Simulation summary

Formula, Symmetry, Case, Method, Remark, Result
trigonal FrKAgAuTe2, "P3m1, No. 156", -, HSE06, -, calculated smallest direct gap 0.182 eV
monoclinic C5H5FAtN, "P2_1/m, No. 11", -, PET-MAD-S 1.6+D3(BJ) (machine-learned potential), -, formation energy -0.26 eV/atom
monoclinic VSnPtS6, "Cm, No. 8", -, rev-vdW-DF2, -, volume 19.7 Å³/atom
BaSbAs, P21/m, -1% uniaxial strain along [001], PBEsol, doubtful, density of states within about 0.2 eV of the Fermi level 0.321 states/eV per atom